{"formula": "ordered In₀.₅Ga₀.₅P", "sg": "P3m1", "case": "biaxially strained by +1.5% in the (0001) plane", "xc": "DFT-PBE", "lattice constant a [Å]": 4.102, "lattice constant c [Å]": 13.28, "density [g/cm³]": 4.231, "mean distance to the nearest neighbour [Å]": 2.463, "shortest distance from In to its first shell of neighbours [Å]": 2.542, "longest distance from In to its first shell of neighbours [Å]": 2.585}
{"formula": "Al₂Ge₂Se₂S₃", "sg": "P3m1", "xc": "rev-vdW-DF2", "volume [Å³ per atom]": 20.2}
{"formula": "Ge₅HfN₈", "sg": "I4̄", "xc": "PET-OMat-S (machine-learned potential)", "remark": "without LO-TO splitting", "highest zone-center phonon frequency [cm⁻¹]": 839}
{"formula": "TiSi2O6", "sg": "C2", "case": "+1% biaxial strain in the (100) plane, other dimensions held", "xc": "DFT-PBEsol", "lowest optical phonon at the zone centre (negative if imaginary) [cm⁻¹]": 71.07, "mean electronic relative permittivity": 2.854, "long-wavelength refractive index (mean over directions)": 1.689}
{"formula": "antiperovskite Sr₃PbO", "sg": "Pm3̄m", "xc": "DFT-PBEsol", "remark": "doubtful", "longitudinal speed of sound in a polycrystal [km/s]": 3.945, "transverse speed of sound in a polycrystal [km/s]": 2.429, "elastic Debye temperature [K]": 266.3}
{"formula": "PbGeTi2O6", "sg": "I4mm", "case": "-3% biaxial strain in the (001) plane, other dimensions held", "xc": "PBE+rVV10L", "remark": "doubtful", "mean electron effective mass [electron masses]": 1.21}
{"formula": "Cu₃S₂Se", "sg": "P3m1", "case": "3 GPa", "xc": "PET-OMat-S (machine-learned potential)", "volume [Å³ per atom]": 17.9}
{"formula": "Ti2NbMoC4", "sg": "R3m", "xc": "PET-OMat-S (machine-learned potential)", "remark": "without LO-TO splitting", "highest zone-center phonon frequency [cm⁻¹]": 681}